An O atom (bonded to 4 In; 3.39 Å from the defect) at interstitial H (charge +1; as a hydroxyl; nearest metals In at 2.5 Å, In at 2.5 Å, In at 2.6 Å, In at 2.7 Å and In at 2.8 Å) in amorphous In2O3 was studied in HSE06 on r2SCAN geometries (remark: such values missed their lab check; a learned potential made the glass), where its ¹⁷O quadrupole coupling C_Q (eQV_zz/h) equals -2.15 MHz. oxygen vacancy (V_O) close to the interface between amorphous Al2O3 and amorphous In3GaZn2O8 (distance to interface 2 = 1.4 Å, in a-Al2O3, Al coordination number 3) was studied in HISS (remark: one site in one model; one charge is only metastable; a nearby site is lower; a lower state of another sort isn't counted; includes a wider rearrangement of the stack; not converged with the cell's size; a lower structure may be missing; the same calculation in HSE06 missed its lab check), where its +2/+1 trap level above the valence band edge of amorphous In3GaZn2O8 equals 4.41 eV. Substitutional Sn (Sn_C) in diamond (carbon) (defect conc. 1E20/cm³, charge 0) was studied in r2SCAN + T-matrix and Boltzmann transport (remark: this method missed its lab check), where its lattice thermal conductivity (LTC) at T = 200 K equals 624 W/m·K, its lattice thermal conductivity (LTC) at T = 400 K equals 432 W/m·K and its lattice thermal conductivity (LTC) at T = 600 K equals 394 W/m·K. dissociative electron attachment to gas-phase GaCl(NH2) forming NH2⁻ and GaCl was studied in PBE0-D3(BJ)//ωB97X-D3(BJ) (remark: not checked against measurements), where its 0 K thermochemical limit for the reaction equals 0.82 eV. An I atom (in HfI4; bonded to Hf, and to Si of the surface) of reacted HfI4 (inserted into a surface Si-O bond) on dehydrated amorphous SiO2 with strained, exposed Si sites and 1.4 free OH/nm² (adsorbed at an areal density of 0.69/nm²) was studied in r2SCAN on r2SCAN+rVV10 geometries (remark: one small patch, and a learned potential made the glass; the surface is metastable, as it has a lower form; other products may be lower), where its atoms-in-molecules (AIM) charge on I in the ground state equals -0.53 e, its Bader charge on I in the core-hole state, including the charge of the hole equals 0.08 e and its Bader electrons gained by the adsorbate upon core-hole creation (overestimates the charge transfer) equals 0.23. wurtzite ZnO with 25% Ca on the cation sublattice ((0001) film, -3% epitaxial strain, one Zn36Ca12O48 SQS supercell) was studied in DFT (PBEsol) (remark: not checked against measurements), where its ε⊥(0) relative to c at fixed strain equals 8.84 and its ε33^S (static) equals 9.79. The reaction Ru(tmm)(CO)2* + H2 → RuH(CO)2(tmm·H)* (and then RuC6H8O2 leaves to the gas) on amorphous Si3N4 with 4.3 NH2 and 4.3 NH per nm², carrying the product of Ru(tmm)(CO)3 → Ru(tmm)(CO)2* + CO (1.16 nm² cell, gas at 10 Pa) was studied in transition-state theory on optB88-vdW//r2SCAN+rVV10 (remark: not checked against measurements; an upper limit; its edge-sharing tetrahedra may be unusually reactive; one patch of a glass that a learned potential made; the slab has a lower form), where its log10 of the site-normalized net reaction rate in s⁻¹ at 150 °C, with competing channels neglected equals -6.7, its log10 of the site-normalized net reaction rate in s⁻¹ at 250 °C, with competing channels neglected equals -4.7, its log10 of the site-normalized net reaction rate in s⁻¹ at 350 °C, with competing channels neglected equals -3.3 and its log10 of the site-normalized net reaction rate in s⁻¹ at 450 °C, with competing channels neglected equals -2.3. Within r2SCAN-D4/SMD//B3LYP-D4, the aqueous cleavage of the Si-H bond of Si(SiH3)3-H (a cluster model of silicon) by F⁻ with NH4⁺ (3 additional explicit water molecules, 1 M preassociated etchant, associative pathway) (remark: this method missed its lab check; the change with temperature is unreliable) is found to have a log10 of the per-bond transition state theory rate in s⁻¹ at 80 °C with 1 M preformed etchant complex of -1.6. Within DFT (r2SCAN), Cr on Si's site in CoSi2 in Fm-3m (remark: not checked against measurements) is found to have an E_f − E_f,min for Cr sites, Co-rich limit bounded by zero native defect formation energy of 1.13 eV, an E_f − E_f,min for Cr sites, Si-rich limit bounded by zero native defect formation energy of 1.60 eV and a ΔEf relative to the most stable Cr site (midpoint chemical potentials) of 1.36 eV. Within PW6B95-D3(BJ)//ωB97X-D3(BJ), the gas-phase formation of CrO2(C2H5)Cl and Zn(C2H5)Cl from CrO2Cl2 and Zn(C2H5)2 via ligand exchange (remark: not checked against measurements) is found to have a ΔH‡(298 K) relative to separated reactants on the singlet surface of 10.2 kJ/mol. Within DD-r2SCAN, Re on the Ga site (Re_Ga) in IGZO in P2/m (ordered-cation model, N↑ − N↓ equivalent to 0 μB at q = +4 and 1 μB at q = +3) (remark: an unsure charge correction; the carrier changes its orbital on the way; from an extrapolated curve; such barriers missed their lab check, and real ones can be far lower) is found to have a classical electron capture barrier at charge +4 from the configuration coordinate diagram of 1.25 eV. the reaction 13/3 Al(CH3)3(g) + TiI4(g) + 13/2 H2(g) → Al3Ti(s) + 4/3 AlI3(g) + 13 CH4(g) was studied in optB88-vdW//rev-vdW-DF2 (remark: this method missed its lab check, putting depositions too far uphill), where its electronic reaction energy ΔEr equals -8.70 eV, its reaction Gibbs energy at 200 °C with all gaseous species at partial pressures of 1 bar equals -7.83 eV, its reaction Gibbs energy at 300 °C with all gaseous species at partial pressures of 1 bar equals -7.88 eV and its reaction Gibbs energy at 400 °C with all gaseous species at partial pressures of 1 bar equals -7.87 eV. the wet-etch step in which HF and H3O⁺ in water jointly break the Hf-O bond of the HfO2 cluster model Hf(OH)3-OHf(OH)3 (extra explicit H2O: 3, etchant: 1 mol/L, preassociated, pathway: metal binds incoming ligand first) was studied in ωB97M-V/C-PCM//B3LYP-D4 (remark: this method missed its lab check; includes the metal's uptake of water; the metal may hold too few waters; forms with a further bridge, which can be much lower, were left out), where its free energy of the pre-reaction complex with respect to the isolated reactants at 25 °C equals -203.3 kJ/mol, its free energy of the Hf–F bond-forming transition state TS1 relative to the isolated reactants at 25 °C equals -155.5 kJ/mol, its Gibbs free energy of the intermediate (bond intact, new non-water ligand on the metal) relative to the separated reactants at 25 °C equals -253.3 kJ/mol, its Gibbs free energy change ΔG on going from the separated reactants to the second TS (Hf–O scission) at 25 °C equals -168.4 kJ/mol and its G(product complex) − G(separated reactants) at 25 °C equals -236.3 kJ/mol. Within DFT (PBEsol), (Ca, Nb)-codoped w-GaN with Ca on 4.17% and Nb on 2.08% of cation sites (fully relaxed, one Ga45Ca2NbN48 SQS, uniform switching through the layered hexagonal (P6_3/mmc) structure) (remark: the same calculation in r2SCAN+rVV10 missed its lab check; real films switch at far lower fields) is found to have an intrinsic Ec from the steepest slope of the path (forward) of 35.3 MV/cm and an intrinsic switching field from the maximum slope of the energy path, backward of 35.5 MV/cm. Within r2SCAN+rVV10, monoclinic ZrO2, space group P21/c, doped with magnesium (3.12% of cation sites) and containing 1.56% compensating oxygen vacancies (epitaxially strained to the (111) plane of the polar phase at +3% biaxial strain, in its own lowest-energy orientation, single Zr31MgO63 SQS) is found to have a mass per unit volume of 5.829 g/cm³ and an effective IR-active phonon frequency of 335 cm-1. Brittle cleavage parallel to the (100) crystallographic plane of molybdenum in Im-3m (bulk interplanar distance at the cut d = 1.58 Å, reconstructed, in-plane cell lengths 4.46 and 4.46 Å) was studied in RPBE on rescaled r2SCAN geometries (remark: not checked against measurements; may be of another magnetic state), where its Griffith work of fracture after relaxation (both fracture surfaces together, lowest-energy structure identified by r2SCAN) equals 5.98 J/m².